First-principles data

We ran DFT-LDA on SbB3N4 in P-6m2, hexagonal (remark: doubtful: it includes the strain energy of another functional's geometry) and found that its E_form is 0.92 eV atom⁻¹.
When In2SbAlAs4 in P3m1, trigonal is calculated with DFT (PBE) (remark: doubtful: it includes the strain energy of another functional's geometry), the E_form is -0.09 eV atom⁻¹.
We ran r2SCAN meta-GGA on zirconium tantalum carbide (ZrTaC2) in P4/mmm, tetragonal and found that its E_form is -0.90 eV atom⁻¹.
When MnGa2Al in Fm-3m is calculated with revPBE (remark: not the ground state; doubtful: it includes the strain energy of another functional's geometry), the E_form is 0.15 eV atom⁻¹.
When Nb4WCN4 in R3m, rhombohedral is calculated with DFT (PBEsol) (remark: doubtful: it includes the strain energy of another functional's geometry), the E_form is -0.88 eV atom⁻¹.
When V2HfCN2 in P3m1 is calculated with DFT (PBE) (remark: doubtful: it includes the strain energy of another functional's geometry), the E_form is -0.91 eV atom⁻¹.
When In3P2As in Pmm2, orthorhombic is calculated with r2SCAN meta-GGA, the E_form is -0.37 eV atom⁻¹.
When Zn2SSe in R-3m, rhombohedral is calculated with DFT (PBEsol), the E_form is -0.48 eV atom⁻¹.
When titanium tungsten oxide (TiWO5) in I4mm, tetragonal is calculated with DFT (PBE), the E_form is -2.42 eV atom⁻¹.
We ran DFT (PBEsol) on MnFePt2 in P4/mmm and found that its E_form is -0.29 eV atom⁻¹.
When TiFeH2 in Cmmm is calculated with MACE-MPA-0 (machine-learned potential), the E_form is -0.33 eV atom⁻¹.
When rutile titanium(IV) oxide in P4_2/mnm, tetragonal is calculated with DFT (PBEsol) (remark: doubtful: it includes the strain energy of another functional's geometry), the E_form is -3.08 eV atom⁻¹. As measured, it has a formation enthalpy of -944.75 kJ/mol (rutile, 298.15 K, oxygen combustion calorimetry).
We ran RPBE on cobalt platinum silicide (Co4PtSi10) in C2/m, monoclinic (remark: doubtful: it includes the strain energy of another functional's geometry) and found that its E_form is -0.42 eV atom⁻¹.
When hafnium zirconium selenide (HfZr3Se8) in Pmm2, orthorhombic is calculated with revPBE (remark: doubtful: it includes the strain energy of another functional's geometry), the E_form is -1.00 eV atom⁻¹.
When barium magnesium hafnium antimonide (Ba3Mg2Hf3Sb10) in Amm2, orthorhombic is calculated with PET-MAD-S 1.6 (machine-learned potential), the E_form is -0.50 eV atom⁻¹.
When CrTiCN in R3m, rhombohedral is calculated with DFT (PBEsol), the E_form is -0.86 eV atom⁻¹.
When GeWO5 in I4mm, tetragonal is calculated with DFT (PBEsol) (remark: doubtful: it includes the strain energy of another functional's geometry), the E_form is -1.75 eV atom⁻¹.
When sodium cobalt aluminum fluoride (NaCoAlF6) in P321, trigonal is calculated with PBE+U, the E_form is -3.18 eV atom⁻¹.
We ran PET-OMAD-S (machine-learned potential) on TaPd in P4/nmm and found that its E_form is -0.37 eV atom⁻¹.
We ran PET-OMat-S (machine-learned potential) on cubic Laves phase SrPd2 in Fd-3m and found that its E_form is -0.64 eV atom⁻¹.
We ran DFT (PBEsol) on hafnium titanium silicide (HfTiSi4) in F222, orthorhombic (remark: doubtful: it includes the strain energy of another functional's geometry) and found that its E_form is -0.61 eV atom⁻¹.
When copper gallium aluminum telluride (Cu2GaAlTe4) in I-4, tetragonal is calculated with DFT-LDA (remark: doubtful: it includes the strain energy of another functional's geometry), the E_form is -0.25 eV atom⁻¹.
When Hf2ZrCAs in R3m, rhombohedral is calculated with DFT (PBEsol), the E_form is -0.68 eV atom⁻¹.
When InGa2SbAs2 in P3m1 is calculated with SevenNet-l3i5 (machine-learned potential), the E_form is -0.22 eV atom⁻¹.
When intermetallic ZrNbFe2 in Amm2, orthorhombic is calculated with r2SCAN meta-GGA, the E_form is 0.25 eV atom⁻¹.
We ran LAK on RuCrCN in P-6m2 (remark: doubtful: it includes the strain energy of another functional's geometry) and found that its E_form is 0.40 eV atom⁻¹.
We ran optB88-vdW on ZrPtSb2Cl2 in P2/m (remark: doubtful: it includes the strain energy of another functional's geometry) and found that its E_form is -0.48 eV atom⁻¹.
When sodium magnesium cobalt silicide (NaMgCo6Si4) in Imm2, orthorhombic is calculated with DFT (PBE), the E_form is -0.30 eV atom⁻¹.
We ran MACE-MPA-0 (machine-learned potential) on bismuth niobium telluride (BiNbTe2) in P-3m1, trigonal and found that its E_form is -0.24 eV atom⁻¹.
We ran DFT (PBEsol) on CuGaOTe in P3m1, trigonal and found that its E_form is -0.44 eV atom⁻¹.
We ran DFT (PBE) on NaCl-type stannous selenide and found that its E_form is -0.43 eV atom⁻¹. When SnSe (Pnma) is measured, the formation enthalpy is -86.4 kJ/mol.
When hafnium zirconium sulfide (HfZr3S8) in C222, orthorhombic is calculated with DFT (PBE), the E_form is -1.49 eV atom⁻¹.